Crystal  Space group  System  Functional  Remark  ω_max(Γ) [cm⁻¹]
ordered Mg0.25Hg0.75O  #215  -  PBEsol  without LO-TO splitting  487
YCa3  #221  -  PBEsol  without LO-TO splitting  180
WTi2  #139  +1.5% biaxial strain parallel to (001)  vdW-DF2  without LO-TO splitting  262
PdAgTi4Zr6  #139  -  r2SCAN  without LO-TO splitting  227
PtSn2S3Se3  #156  -  rVV10  without LO-TO splitting  301
Sn2BeMgP4  #82  -  r2SCAN  without LO-TO splitting  521
ZrCa6Se8  #225  under 4 GPa  r2SCAN  without LO-TO splitting  284
ilmenite-type SnZnO3  #148  under biaxial strain of +3% in the (0001) plane, other dimensions fixed  r2SCAN  without LO-TO splitting  584
Li2PbGeSe2S2  Fmm2  -  HSE06  without LO-TO splitting  394
In2RuFeSc2  #38  +1.2% uniaxial deformation along [100]  HSE06  without LO-TO splitting  292
GeBiTe3  #148  -  rVV10  without LO-TO splitting  264
TlLi3  #225  +1% biaxial strain parallel to (111)  HSE06  without LO-TO splitting  345
V2Cr3  I4/mmm  -0.5% biaxial strain in the (110) plane  PBEsol  without LO-TO splitting  342
Au2Pt  #12  +1.2% uniaxial deformation along [100]  EAM (force field)  without LO-TO splitting  139
AcZn2PN4  I-42m  -  PET-MAD-S 1.6+D3(BJ) (machine-learned potential)  without LO-TO splitting  889
ordered Rb0.5Li0.5I  #63  -  HSE06  without LO-TO splitting  304
PdBaGe3  #107  under 1 GPa  PBEsol  without LO-TO splitting  210
IrSiGe  #31  -  LDA  without LO-TO splitting  460
AlIn5As2Sb4  #156  -  PBEsol  without LO-TO splitting  308
ordered In0.2Ga0.8Sb  #160  under biaxial strain of +2.4% in the (0001) plane, other dimensions fixed  r2SCAN  without LO-TO splitting  210
full-Heusler Co2FeGe  -  -  HISS  without LO-TO splitting  262
CuIn  #194  -  PBEsol  without LO-TO splitting  252
ordered Na0.5Li0.5BeSb  #164  -  PET-OMAD-S (machine-learned potential)  without LO-TO splitting  468
Zn4AgAu3  #166  shear strain of +1.12% between the [0001] and [11-20] directions  r2SCAN  without LO-TO splitting  159
ordered Fe4CoSn0.5Si0.5  #139  -  PET-OMat-S (machine-learned potential)  without LO-TO splitting  303
Cu2CaSe2  #164  -  LDA  without LO-TO splitting  225
Zn4BeSeTe4  #44  +1.5% biaxial strain parallel to (001)  PBEsol  without LO-TO splitting  443
PtFe2  #65  constrained to the Fe2Co lattice  MACE-MPA-0 (machine-learned potential)  without LO-TO splitting  328
Zn3Be2S4Se  #119  -  r2SCAN  without LO-TO splitting  593
Lu4SnC2Bi  #187  constrained to the Lu4SnC2Sb lattice  PBEsol  without LO-TO splitting  519
Cu2MgSe2  #166  -  PET-OMAD-S (machine-learned potential)  without LO-TO splitting  305
ordered Al0.5In0.5N  #115  -  r2SCAN  without LO-TO splitting  648